Calculated properties

Ca2ReO4 (Pbca)
functional: HSE06
atomic volume: 12.9 A^3/atom

ZnBeWMoN4 (R3m)
functional: r²SCAN
atomic volume: 9.4 A^3/atom

LiHgPb2 (Pmma)
functional: r²SCAN
atomic volume: 24.9 A^3/atom

CdBe2O3 (P-421m)
functional: r²SCAN
atomic volume: 9.2 A^3/atom

Ba2Ag(PO4)2 (C2/m)
functional: r²SCAN
atomic volume: 16.7 A^3/atom

HfZr2C (Cm), no spin
functional: r²SCAN
atomic volume: 18.5 A^3/atom

Li3C2I (R3m)
functional: r²SCAN
atomic volume: 19.0 A^3/atom

Zn11Sn3Ge4Sb2Te10 (I-4m2)
functional: r2SCAN+rVV10
atomic volume: 28.2 A^3/atom

Zn2ZrTiTe6 (C2/m)
functional: r2SCAN+rVV10
atomic volume: 30.3 A^3/atom

Bi2InTe3 (C2/m)
functional: r2SCAN+rVV10
atomic volume: 43.3 A^3/atom

ZrCoRh2 (P4/mmm)
functional: PBEsol
atomic volume: 14.2 A^3/atom

NaSr3Ti2V2N8 (P4mm)
functional: r²SCAN
atomic volume: 13.9 A^3/atom

AlO(NO3) (P2/c)
functional: r2SCAN+rVV10
atomic volume: 10.5 A^3/atom

VCr2CAs (Cmcm)
functional: r²SCAN
atomic volume: 12.2 A^3/atom

NbCrP3 (Cmc21)
functional: r2SCAN+rVV10
atomic volume: 14.7 A^3/atom

In9B (P21/m)
functional: r²SCAN
atomic volume: 24.6 A^3/atom

La2MgNiO5 (C2/c)
functional: r2SCAN+U
atomic volume: 12.7 A^3/atom

CoScVS4 (P3)
functional: r2SCAN+rVV10
atomic volume: 19.0 A^3/atom

SrCaAgF5 (R-3m)
functional: r²SCAN
atomic volume: 15.3 A^3/atom

BeFe(SCN)4 (P2/m)
functional: r2SCAN+rVV10
atomic volume: 14.5 A^3/atom

TaPtTe3 (C2/m)
functional: r2SCAN+rVV10
atomic volume: 26.1 A^3/atom

LaRuF7 (P212121)
functional: r2SCAN+rVV10
atomic volume: 12.9 A^3/atom

KLi2Ca4Fe8As8P4 (C2/m)
functional: r²SCAN
atomic volume: 18.7 A^3/atom

Ba2Ca3O5 (P3)
functional: r²SCAN
atomic volume: 17.3 A^3/atom